Within r²SCAN, the recoil ejection of Cl from the surface of Si(111), with one Cl on each top Si atom (kick along the outward normal to the Cl atom, which has 1 Cl-Si bond to the surface and is outermost, 1.15 nm² cell at 0 K) (remark: Bader's method divides the host's own bonds unreliably) is found to have a pre-recoil average Bader net charge of the silicon atoms bonded to it of 0.76 e.